Calculations on Co3(BO3)2 (P21212) with r²SCAN+U yield a Co 3d electron count per atom (filled states) of 7.2, a normalized first moment of the occupied Co 3d projected density of states about the VBM of -2.51 eV, a B 2p electron count per atom (filled states) of 1.0, a normalized first moment of the occupied B 2p projected density of states about the VBM of -5.71 eV, an O 2p electron count per atom (filled states) of 5.1 and a normalized first moment of the occupied O 2p projected density of states about the VBM of -3.96 eV.
Calculations on Sc2V4Si5 (Ibam, no. 72) with r²SCAN yield a Sc 3d electron count per atom (filled states) of 2.1, a DOS-weighted average of E − E_F over occupied Sc 3d states of -2.11 eV, a V 3d electron count per atom (filled states) of 4.1, a DOS-weighted average of E − E_F over occupied V 3d states of -1.73 eV, a Si 3p electron count per atom (filled states) of 3.0 and a DOS-weighted average of E − E_F over occupied Si 3p states of -3.36 eV.
Calculations on LaCo2Zn3 (Pmma, no. 51) with r²SCAN yield a Zn 3d electron count per atom (filled states) of 10 and a DOS-weighted average of E − E_F over occupied Zn 3d states of -7.38 eV.
With r²SCAN+rVV10, we obtain for Na2PdBr6 (P21/c, no. 14) a Pd 4d electron count per atom (filled states) of 8.5, a normalized first moment of the occupied Pd 4d projected density of states about the VBM of -3.32 eV, a Br 4p electron count per atom (filled states) of 5.4 and a normalized first moment of the occupied Br 4p projected density of states about the VBM of -1.46 eV.
With r²SCAN, we obtain for ABW-type LiZnPO4·H2O a Zn 3d electron count per atom (filled states) of 9.9, a normalized first moment of the occupied Zn 3d projected density of states about the VBM of -3.84 eV, a H 1s electron count per atom (filled states) of 0.3, a normalized first moment of the occupied H 1s projected density of states about the VBM of -6.47 eV, a P 3p electron count per atom (filled states) of 1.0 and a normalized first moment of the occupied P 3p projected density of states about the VBM of -4.97 eV.
With r²SCAN+rVV10, we obtain for C12H18Cl2N2O2 (P-1, no. 2) a C 2p electron count per atom (filled states) of 2.8, a normalized first moment of the occupied C 2p projected density of states about the VBM of -5.13 eV, a H 1s electron count per atom (filled states) of 0.6, a normalized first moment of the occupied H 1s projected density of states about the VBM of -5.73 eV, an O 2p electron count per atom (filled states) of 5.0 and a normalized first moment of the occupied O 2p projected density of states about the VBM of -3.23 eV.
Calculations on MnTh2Se5 (C2/c) with r²SCAN+rVV10 yield a Mn 3d electron count per atom (filled states) of 5.3, a normalized first moment of the occupied Mn 3d projected density of states about the VBM of -3.03 eV, a Th 6d electron count per atom (filled states) of 2.3, a Th 5f electron count per atom (filled states) of 0.6, a normalized first moment of the occupied Th 5f projected density of states about the VBM of -2.03 eV and a Se 4p electron count per atom (filled states) of 4.6.
With r²SCAN, we obtain for HfNbFe2 (P4/mmm) a Hf 5d electron count per atom (filled states) of 3.2, a DOS-weighted average of E − E_F over occupied Hf 5d states of -2.45 eV, a Nb 4d electron count per atom (filled states) of 4.3, a DOS-weighted average of E − E_F over occupied Nb 4d states of -2.67 eV, a Fe 3d electron count per atom (filled states) of 6.9 and a DOS-weighted average of E − E_F over occupied Fe 3d states of -1.99 eV.
With r²SCAN, we obtain for Ta5Nb2W (Pbam, no. 55) a Ta 5d electron count per atom (filled states) of 3.9, a DOS-weighted average of E − E_F over occupied Ta 5d states of -1.91 eV, a Nb 4d electron count per atom (filled states) of 4.4, a DOS-weighted average of E − E_F over occupied Nb 4d states of -1.84 eV, a W 5d electron count per atom (filled states) of 5.0 and a DOS-weighted average of E − E_F over occupied W 5d states of -2.01 eV.
Calculations on TiCoPd (C2/m, no. 12) with r²SCAN yield a Ti 3d electron count per atom (filled states) of 2.9, a DOS-weighted average of E − E_F over occupied Ti 3d states of -2.20 eV, a Co 3d electron count per atom (filled states) of 7.7, a DOS-weighted average of E − E_F over occupied Co 3d states of -2.49 eV, a Pd 4d electron count per atom (filled states) of 9.3 and a DOS-weighted average of E − E_F over occupied Pd 4d states of -3.55 eV.
With r²SCAN, we obtain for Ba3Rh2RuO9 (R3m) a Ba 5p electron count per atom (filled states) of 5.9, a normalized first moment of the occupied Ba 5p projected density of states about the VBM of -11.87 eV, a Rh 4d electron count per atom (filled states) of 7.1, a normalized first moment of the occupied Rh 4d projected density of states about the VBM of -3.48 eV, a Ru 4d electron count per atom (filled states) of 5.7 and a normalized first moment of the occupied Ru 4d projected density of states about the VBM of -4.69 eV.
With r²SCAN+rVV10, we obtain for C18H8Cl2F3N5O2 (P-1, no. 2) a C 2p electron count per atom (filled states) of 2.6, a normalized first moment of the occupied C 2p projected density of states about the VBM of -5.08 eV, a H 1s electron count per atom (filled states) of 0.7, a normalized first moment of the occupied H 1s projected density of states about the VBM of -5.97 eV, an O 2p electron count per atom (filled states) of 4.4 and a normalized first moment of the occupied O 2p projected density of states about the VBM of -3.39 eV.
With r²SCAN+rVV10, we obtain for Zn2AlTe4 (P-42m, no. 111) a Zn 3d electron count per atom (filled states) of 10, a DOS-weighted average of E − E_F over occupied Zn 3d states of -6.73 eV, an Al 3p electron count per atom (filled states) of 1.9, a Te 5s electron count per atom (filled states) of 1.8, a DOS-weighted average of E − E_F over occupied Te 5s states of -10.80 eV and a Te 5p electron count per atom (filled states) of 4.7.
With r²SCAN, we obtain for Mn3Te4 (C2/m) a Mn 3d electron count per atom (filled states) of 5.4, a DOS-weighted average of E − E_F over occupied Mn 3d states of -3.80 eV, a Te 5s electron count per atom (filled states) of 1.9, a DOS-weighted average of E − E_F over occupied Te 5s states of -11.43 eV, a Te 5p electron count per atom (filled states) of 4.7 and a DOS-weighted average of E − E_F over occupied Te 5p states of -3.00 eV.
Calculations on TiSnSe2 (R-3m, no. 166) with r²SCAN yield a Ti 3d electron count per atom (filled states) of 2.8, a DOS-weighted average of E − E_F over occupied Ti 3d states of -2.88 eV, a Sn 5s electron count per atom (filled states) of 1.8, a DOS-weighted average of E − E_F over occupied Sn 5s states of -6.52 eV, a Sn 5p electron count per atom (filled states) of 2.0 and a DOS-weighted average of E − E_F over occupied Sn 5p states of -2.93 eV.
With r²SCAN+U, we obtain for Tl2GaCrF6 (Pmmn, no. 59) a Ga 4p electron count per atom (filled states) of 0.7, a normalized first moment of the occupied Ga 4p projected density of states about the VBM of -4.04 eV, a Cr 3d electron count per atom (filled states) of 3.9, a normalized first moment of the occupied Cr 3d projected density of states about the VBM of -2.65 eV, a F 2p electron count per atom (filled states) of 5.6 and a normalized first moment of the occupied F 2p projected density of states about the VBM of -4.38 eV.
With r²SCAN, we obtain for LuSc3(BO3)4 (P-1, no. 2) a B 2p electron count per atom (filled states) of 1.0, a normalized first moment of the occupied B 2p projected density of states about the VBM of -4.42 eV, an O 2p electron count per atom (filled states) of 4.9 and a normalized first moment of the occupied O 2p projected density of states about the VBM of -2.67 eV.
Calculations on La2AgAu4Si3 (P-4m2, no. 115) with r²SCAN yield an Au 5d electron count per atom (filled states) of 9.5, a DOS-weighted average of E − E_F over occupied Au 5d states of -5.47 eV, a Si 3p electron count per atom (filled states) of 3.1 and a DOS-weighted average of E − E_F over occupied Si 3p states of -3.46 eV.
Calculations on NiZr6Br15 (Im-3m) with r²SCAN+rVV10 yield a Ni 3d electron count per atom (filled states) of 8.6, a DOS-weighted average of E − E_F over occupied Ni 3d states of -3.46 eV, a Zr 4d electron count per atom (filled states) of 2.8, a DOS-weighted average of E − E_F over occupied Zr 4d states of -3.82 eV, a Br 4p electron count per atom (filled states) of 5.3 and a DOS-weighted average of E − E_F over occupied Br 4p states of -4.44 eV.
Calculations on BaAgBiSe3 (P21/m, no. 11) with r²SCAN+rVV10 yield a Bi 6p electron count per atom (filled states) of 2.3, a Se 4p electron count per atom (filled states) of 4.9 and a normalized first moment of the occupied Se 4p projected density of states about the VBM of -2.23 eV.
Calculations on Nb2AuN (Cmcm, no. 63) with r²SCAN yield a Nb 4d electron count per atom (filled states) of 3.9, a DOS-weighted average of E − E_F over occupied Nb 4d states of -3.10 eV, an Au 5d electron count per atom (filled states) of 9.5, a DOS-weighted average of E − E_F over occupied Au 5d states of -5.16 eV, a N 2p electron count per atom (filled states) of 4.0 and a DOS-weighted average of E − E_F over occupied N 2p states of -6.38 eV.
Calculations on Na2GaRhO4 (P2/m) with r²SCAN yield an O 2p electron count per atom (filled states) of 5.0 and a normalized first moment of the occupied O 2p projected density of states about the VBM of -3.89 eV.
Calculations on La2PdCu3 (Pmm2, no. 25) with r²SCAN yield a La 5d electron count per atom (filled states) of 2.2, a DOS-weighted average of E − E_F over occupied La 5d states of -2.36 eV, a La 4f electron count per atom (filled states) of 0.2, a DOS-weighted average of E − E_F over occupied La 4f states of -2.12 eV, a Pd 4d electron count per atom (filled states) of 9.3 and a DOS-weighted average of E − E_F over occupied Pd 4d states of -3.28 eV.
With r²SCAN, we obtain for Mo5Cr11 (Pm, no. 6) a Mo 4d electron count per atom (filled states) of 5.3, a DOS-weighted average of E − E_F over occupied Mo 4d states of -2.86 eV, a Cr 3d electron count per atom (filled states) of 5.0 and a DOS-weighted average of E − E_F over occupied Cr 3d states of -2.45 eV.
Calculations on LaMgNi2 (Pnma, no. 62) with r²SCAN yield a La 5d electron count per atom (filled states) of 2.5, a DOS-weighted average of E − E_F over occupied La 5d states of -2.24 eV, a La 4f electron count per atom (filled states) of 0.2, a DOS-weighted average of E − E_F over occupied La 4f states of -1.57 eV, a Ni 3d electron count per atom (filled states) of 9.0 and a DOS-weighted average of E − E_F over occupied Ni 3d states of -1.77 eV.
With r²SCAN, we obtain for TaNbBeB (Amm2, no. 38) a Ta 5d electron count per atom (filled states) of 3.8, a DOS-weighted average of E − E_F over occupied Ta 5d states of -2.22 eV, a Nb 4d electron count per atom (filled states) of 4.1, a DOS-weighted average of E − E_F over occupied Nb 4d states of -2.00 eV, a B 2p electron count per atom (filled states) of 2.6 and a DOS-weighted average of E − E_F over occupied B 2p states of -2.99 eV.
With r²SCAN, we obtain for Sc3NpS6 (P21/m, no. 11) a Sc 3d electron count per atom (filled states) of 1.6, a Np 6d electron count per atom (filled states) of 2.0, a Np 5f electron count per atom (filled states) of 4.2, a normalized first moment of the occupied Np 5f projected density of states about the VBM of -0.58 eV, a S 3p electron count per atom (filled states) of 4.7 and a normalized first moment of the occupied S 3p projected density of states about the VBM of -3.35 eV.
Calculations on Sr2Pd2Au15 (R-3m, no. 166) with r²SCAN yield a Pd 4d electron count per atom (filled states) of 9.6, a DOS-weighted average of E − E_F over occupied Pd 4d states of -1.80 eV, an Au 5d electron count per atom (filled states) of 9.8 and a DOS-weighted average of E − E_F over occupied Au 5d states of -4.39 eV.
Calculations on La2Rh2In3 (C2/m) with r²SCAN yield an In 5s electron count per atom (filled states) of 1.1, a DOS-weighted average of E − E_F over occupied In 5s states of -5.98 eV, an In 5p electron count per atom (filled states) of 2.0 and a DOS-weighted average of E − E_F over occupied In 5p states of -2.63 eV.
Calculations on CoPtZn6 (Fmmm) with r²SCAN yield a Co 3d electron count per atom (filled states) of 8.0, a DOS-weighted average of E − E_F over occupied Co 3d states of -2.16 eV, a Pt 5d electron count per atom (filled states) of 9.4, a DOS-weighted average of E − E_F over occupied Pt 5d states of -3.76 eV, a Zn 3d electron count per atom (filled states) of 10 and a DOS-weighted average of E − E_F over occupied Zn 3d states of -7.78 eV.
With r²SCAN+U, we obtain for Ba3FeTa2O9 (C2/m, no. 12) an O 2p electron count per atom (filled states) of 5.1 and a normalized first moment of the occupied O 2p projected density of states about the VBM of -3.71 eV.
With r²SCAN+rVV10, we obtain for C20H24Cl4N2O4Pd (P-1) a C 2p electron count per atom (filled states) of 2.8, a normalized first moment of the occupied C 2p projected density of states about the VBM of -5.37 eV, an O 2p electron count per atom (filled states) of 4.8, a normalized first moment of the occupied O 2p projected density of states about the VBM of -4.98 eV, a Cl 3p electron count per atom (filled states) of 5.5 and a normalized first moment of the occupied Cl 3p projected density of states about the VBM of -2.14 eV.